orthorhombic ThCrS3 (thorium chromium sulfide) (space group Pnma, no. 62) by HSE06 hybrid DFT (remark: not the ground state; doubtful: it includes the strain energy of another functional's geometry) => E_form -1.64 eV/atom
monoclinic Zr-Pd-Zn compound Zr3Pd2Zn7 (space group C2/m, no. 12), Y_{Zr} center (15-fold site), 1 in 9 by HSE06 hybrid DFT => electronic density of states near the Fermi level (within about 0.4 eV) 0.599 states/eV per atom
Tl2Te3 (space group C2/m) by HSE06 hybrid DFT => calculated highest occupied to lowest unoccupied eigenvalue gap 0.000 eV
tetragonal Sc5Sb4Se (space group I4/m, no. 87) by r2SCAN meta-GGA => E_form -1.27 eV/atom
Mg2Y2Ag3Au (space group I4mm) by r2SCAN meta-GGA => electronic density of states near the Fermi level (within about 0.4 eV) 0.520 states/eV per atom, isotropic shear modulus μ (Hill approximation) 28.77 GPa, aggregate Young's modulus Y (VRH) 75.97 GPa, MgYAu2–MgYAg2 mixing energy (P4/mmm endmembers as reference) -7.122 meV/atom, isotropic Poisson ratio (VRH) 0.320, longitudinal sound velocity vl (polycrystalline) 3.830 km s⁻¹
trigonal TaSi2 (tantalum silicide) (space group P3_212, no. 153), Ir_{Si} center, 1 in 18 by HSE06 hybrid DFT => substitution energy 1.10 eV
monoclinic ordered Ga0.75Al0.25As0.5Sb0.5 (space group Pm, no. 6), As_{Sb}⁰ center (next to 4 Ga), 32-atom cell by HSE06 hybrid DFT => calculated largest eigenvalue gap in the neighborhood of the Fermi level 0.464 eV, calculated highest occupied to lowest unoccupied eigenvalue gap 0.464 eV
trigonal K3ScTa2O9 (potassium scandium tantalum oxide) (space group P-3m1, no. 164), W_{Ta} center, 1 in 6 by r2SCAN+SOC => substitution energy 0.25 eV
orthorhombic Ga12Sn3Sb6Te2S (space group Fmm2, no. 42) by r2SCAN meta-GGA => isotropic shear modulus μ (Hill approximation) 29.32 GPa, aggregate Young's modulus Y (VRH) 73.02 GPa, ω_max(Γ) of the simulation cell 242.5 cm⁻¹, Ga4SnSb2Te–Ga4SnSb2S mixing energy (Fmm2 endmembers as reference) 2.629 meV/atom, isotropic Poisson ratio (VRH) 0.245, longitudinal sound velocity vl (polycrystalline) 4.035 km s⁻¹
GaAlAsSb (space group Pmm2), (100) surface, 14.6 Å film by HISS => calculated lowest direct bandgap 1.502 eV
tetragonal Mg-Au-Ag-Zn compound Mg2Au4AgZn (space group P4/mmm, no. 123), N_{i}⁰ center, 32-atom cell by GAM => electronic density of states near the Fermi level (within about 0.4 eV) 0.259 states/eV per atom
SrNi4In2 (space group I4/mcm), (101) surface, 5.5 Å film by r2SCAN meta-GGA => WF 3.34 eV
monoclinic AgMnO4 (silver manganese oxide) (space group P2_1/c, no. 14), (0 1 0) face, 4.2 Å film by r2SCAN meta-GGA => surface energy 0.24 J m-2
TiNb (space group P4/mmm), (110) surface, 14.5 Å film by HSE06 hybrid DFT => electronic density of states near the Fermi level (within about 0.2 eV) 1.095 states/eV per atom
HfTiV10 (space group C2/m) by PET-OMAD-S (machine-learned potential) (remark: doubtful: the cell and its end members may not have kept one structure) => TiV5–HfV5 mixing energy (Cmmm endmembers as reference) 3.133 meV/atom
rhombohedral RaWF6 (radium tungsten fluoride) (space group R-3m, no. 166) by PET-MAD-S 1.6 (machine-learned potential) => volume 15.7 Å3/atom